First-principles data

With HSE06, we obtain for interstitial N in indium gallium zinc oxide InGaZnO₄ (space group #10) (Ga and Zn ordered in rows, charge +1, spin 1, about Cs symmetry) (remark: such values missed their lab check; this charge is never the stable one; not corrected for spin contamination; values under 150 MHz may be the supercell's) a ZFS parameter D (spin-spin only) of 33737 MHz and a spin-spin ZFS parameter abs(E_SS) of 81 MHz.

Calculations on the gas-phase dissociative electron attachment e⁻ + AsH2(NHtBu) → AsH2 + NHtBu⁻ with ωB97M-V//ωB97X-D3(BJ) (remark: not checked against measurements) yield a thermochemical reaction threshold ΔE(0 K) of 1.76 eV.

With r2SCAN ΔSCF, we obtain for β-Si₃N₄ (atom: N with 3 Si at 1.73 to 1.74 Å) (remark: such values missed their lab check) a N 1s XPS chemical shift vs. the mean of all nitrogen sites in the defect-free crystal of 0.10 eV.

With one-shot HSE06 on r2SCAN+rVV10 orbitals and geometries, we obtain for a freestanding (112̄0)-oriented film of wurtzite GaN (P63mc, 10 cation layers thick) (with 1 HCl taken up on each face per 29 Å² cell) (remark: not checked against measurements) a surface formation energy (mean of both faces, relative to the crystal and free HCl at 0 K) of 0.5 J m⁻², an energy with respect to bulk wurtzite (P63mc) and gas-phase HCl at 0 K of 81.7 meV per cation and an adsorption energy per HCl relative to the bare film (negative if favorable) of -2.530 eV.

With optB86b-vdW on r2SCAN geometries, we obtain for Cr on Al's site in Al3Sc (space group Pm-3m) (remark: not checked against measurements) a defect formation energy of dissolved Cr, chemical potentials fixed by bulk Cr and bulk Al of 1.13 eV.

Calculations on OH⁻-induced Si–Si cleavage of Si(OH)₃-SiH₃ in water (cluster model for Si) (4 further explicit waters, etchant at 1 mol/L, associative path) with LC-ωPBE-D3(BJ)/SMD//B3LYP-D4 (remark: this method missed its lab check) yield a G_rel of the reactant complex (RC) at 25 °C, with the infinitely separated reactants set to zero of -19.6 kJ/mol, a relative Gibbs energy of TS1 (Si-O formation, 25 °C, separated reactants taken as zero) of 37.6 kJ/mol, a ΔG(INT) vs. separated reactants (adduct, 25 °C) of 18.4 kJ/mol, a ΔG(TS2) vs. separated reactants (Si-Si breaks, H transfer, 25 °C) of 35.2 kJ/mol and a ΔG of the product complex vs. separated reactants (25 °C) of -109.8 kJ/mol.

Calculations on Si₂H₆(ads) → SiH₃SiH₂(ads) + H(ads) on Si-terminated PtSi(011) (axes b < a < c) with rev-vdW-DF2 (remark: this method missed its lab check) yield an E_TS − E_IS, with the adsorbed reactant as initial state of 0.25 eV and an apparent activation energy relative to the gas-phase reactant of -0.10 eV.

With ωB97M-V//r2SCAN+rVV10, we obtain for the reaction O-H* + Hf(NMe2)4 → O-Hf(NMe2)3* + HNMe2 (Hf(NMe2)4 = tetrakis(dimethylamido)hafnium) at a full inhibitor layer of pivalic acid (bound by tBuCOOH + OH* → C5H9O2* + H2O; 2.8 per nm²), less one molecule per cell, on amorphous SiO2 with 4.1 OH per nm² (1.45 nm² cell) (remark: not checked against measurements; one patch of a glass that a learned potential made; the slab has a lower form) a reaction energy from the separated reactants to the adsorbed products of -2.35 eV and a net reaction energy with reactants and products at infinite separation of -1.50 eV.

Calculations on N incorporated on the O sublattice in rock-salt MgO (charge +2, spin 1/2, about C2v symmetry, nucleus: O with 6 Mg at 2.10 to 2.16 Å, 2.72 Å from the atom with the most spin, mean of 4 alike) with DD-PBE0 on HSE06 geometries (remark: this charge is never the stable one) yield an isotropic hyperfine interaction with the oxygen-17 nucleus of -3.25 MHz, a ¹⁷O anisotropic HFCC A_aniso (A∥ = A_iso + 2A_aniso) of -3.93 MHz and a Voronoi spin population of the atom of 0.020 electrons.

Calculations on the reaction MoCp(CO)2(NO)* → Mo(cyclo[CCHCHCHCH])(CO)2(NO)* + H* on Mo(110) precovered with 1.1 (Cp) per nm² (1.75 nm² cell) with harmonic transition-state theory on r2SCAN+rVV10//rev-vdW-DF2 (remark: the same calculation in rev-vdW-DF2 missed its lab check on clean surfaces' barriers; it may split as it lands; the barrier may be too high, as the path starts above the reactants' lowest state; may be too fast, as any rise to the separated fragments isn't counted) yield a log10 of the forward rate constant in s⁻¹ at 200 °C of -9.8, a log10 of the forward rate constant in s⁻¹ at 300 °C of -5.9 and a log10 of the forward rate constant in s⁻¹ at 400 °C of -3.2.

With HSE06, we obtain for near-interface Ga vacancy in a pseudomorphic Al₀.₅Ga₀.₅N/GaN(0001) heterostructure (6.0 Å into the Al0.5Ga0.5N from interface 2, the N face, (000-1), of GaN against Al0.5Ga0.5N, at a site bonded to 4 N) (remark: one site in one model; this method missed its lab check) an isotropic part of the 14N hyperfine tensor at the atom with the largest spin, charge state -1 of 15.6 MHz.

Calculations on LiLaBi2 (space group P4/nmm) (r2SCAN structure) with LAK + Boltzmann transport with a constant relaxation time (remark: the same calculation in r2SCAN missed its lab check on Hall coefficients for a constant mean free path; without dispersion, so weakly bound layers or chains may lie too far apart; so anisotropic that a polycrystal's value can lie far from the mean) yield an ordinary Hall coefficient for B ∥ a and ω_cτ ≪ 1 at 295 K (R_H < 0 for electrons) of -23.7 ×10⁻¹⁰ m³/C, a low-field ordinary R_H (295 K, H ∥ c) of 0.720 ×10⁻¹⁰ m³/C and a 295 K ordinary Hall coeff. (low field, avg. over directions, − for electrons, + for holes) of -15.6 ×10⁻¹⁰ m³/C.